Simulation summary

PuSn2 in I41/amd, No. 141, (001) surface, outermost layer Sn, subsurface Pu by DFT (r2SCAN) -> surface energy 0.68 J/m2
tin sesquioxide in C2/m, No. 12, (20-1) surface, outermost layer Sn, subsurface O by r2SCAN+rVV10 -> surface energy 0.19 J/m2
stranskiite (CuZn2(AsO4)2), (011) surface, outermost layer Zn, subsurface O by DFT (r2SCAN) -> surface energy 0.64 J/m2
ZrIn3 in I4/mmm, No. 139, (101) surface, outermost layer a half layer of In, subsurface In, In and Zr by DFT (r2SCAN) -> surface energy 1.08 J/m2
Sr2SnS5 in P21212, No. 18, (100) surface, outermost layer a half layer of Sr2S2, subsurface S by DFT (r2SCAN) -> surface energy 0.66 J/m2
Pb3O4 in Pbam, (010) surface, ending in Pb (out of PbO) over O (out of PbO) and O by DFT (r2SCAN) -> surface energy 0.44 J/m2
triclinic bismuth niobate, (010) surface, outermost layer 2 O, subsurface Bi by DFT (r2SCAN) -> surface energy 0.65 J/m2
CaRh2P2 in I4/mmm, No. 139, (101) surface, outermost layer P, subsurface Rh by DFT (r2SCAN) -> surface energy 0.98 J/m2
Rh2B in Pnma, No. 62, (001) surface, outermost layer Rh, subsurface RhB by DFT (r2SCAN) -> surface energy 2.14 J/m2
Np2Se5 in P42/nmc, No. 137, (001) surface, outermost layer 2 Se, subsurface Np by DFT (r2SCAN) -> surface energy 0.37 J/m2
Ag3In(PO4)2 in C2/m, No. 12, (110) surface, outermost layer AgO (out of AgPO), subsurface P (out of AgPO) and 2 O by DFT (r2SCAN) -> surface energy 0.83 J/m2
Sr3Te2S in P-3m1, (10-12) surface, ending in Sr3Te2S over Sr3Te2S by r2SCAN+rVV10 -> surface energy 0.45 J/m2
Ag7ZnF12 in R-3, No. 148, (11-20) surface, outermost layer F, subsurface Ag by DFT (r2SCAN) -> surface energy 0.30 J/m2
Sr5CaSe6 in C2/m, No. 12, (010) surface, outermost layer Sr2Se2, subsurface SrCaSe2 by r2SCAN+rVV10 -> surface energy 0.93 J/m2
Co2FeSi in Fm-3m, No. 225, (100) surface, outermost layer a half layer of FeSi, subsurface 2 Co by DFT (r2SCAN) -> surface energy 2.89 J/m2
stannite Cu2ZnSiTe4, (101) surface, outermost layer a half layer of Zn, subsurface Te by r2SCAN+rVV10 -> surface energy 0.59 J/m2
Mg2Si2AsP3 in C2, No. 5, (100) surface, outermost layer a half layer of P, subsurface MgSi by DFT (r2SCAN) -> surface energy 1.20 J/m2
Zr5Si3N in P63/mcm, No. 193, (10-10) surface, outermost layer Si, subsurface Zr by DFT (r2SCAN) -> surface energy 2.03 J/m2
YNi2P2 in I4/mmm, (001) surface, ending in half a plane of Y over P by DFT (r2SCAN) -> surface energy 1.45 J/m2
BaPt2Ga2 in P21/c, No. 14, (001) surface, outermost layer a half layer of Ba, subsurface Pt by DFT (r2SCAN) -> surface energy 0.89 J/m2
MgCo2B2 in I4/mmm, (103) surface, ending in Co over B by DFT (r2SCAN) -> surface energy 2.23 J/m2
cuprous chromite in P63/mmc, No. 194, (10-11) surface, outermost layer a half layer of Cr, subsurface O by r2SCAN+U -> surface energy 1.56 J/m2
Gd2HfO5 in Cmcm, No. 63, (100) surface, outermost layer Gd2HfO5, subsurface Gd2HfO5 by DFT (r2SCAN) -> surface energy 0.89 J/m2
Dion–Jacobson layered perovskite CsBiNb2O7, (210) surface, outermost layer a half layer of O, subsurface NbO2 by DFT (r2SCAN) -> surface energy 0.70 J/m2
potassium tetrafluorocuprate(II) in Cmce, No. 64, (001) surface, outermost layer F, subsurface K2CuF2 by DFT (r2SCAN) -> surface energy 0.31 J/m2
U2SbN2 in I4/mmm, No. 139, (101) surface, outermost layer a half layer of Sb, subsurface N by DFT (r2SCAN) -> surface energy 1.25 J/m2
BaCaAg2Sb2 in P-3m1, No. 164, (0001) surface, outermost layer a half layer of Ba, subsurface Sb by r2SCAN+rVV10 -> surface energy 0.89 J/m2
Ga2SnSe4 in Cccm, No. 66, (010) surface, outermost layer a half layer of Sn, subsurface Se by r2SCAN+rVV10 -> surface energy 0.26 J/m2
ErAu in Pm-3m, (110) surface, ending in ErAu over ErAu by DFT (r2SCAN) -> surface energy 1.13 J/m2
BaYAgSe2S in Cmcm, No. 63, (011) surface, outermost layer Ag, subsurface Se by r2SCAN+rVV10 -> surface energy 0.63 J/m2
Hf2Pd2InBi in I-42d, No. 122, (101) surface, outermost layer a half layer of Pd, subsurface HfBi, Pd and HfIn by DFT (r2SCAN) -> surface energy 1.52 J/m2
silver hexacyanocobaltate(III) in P-31m, No. 162, (0001) surface, outermost layer a half layer of Ag, subsurface 3 N by DFT (r2SCAN) -> surface energy 0.37 J/m2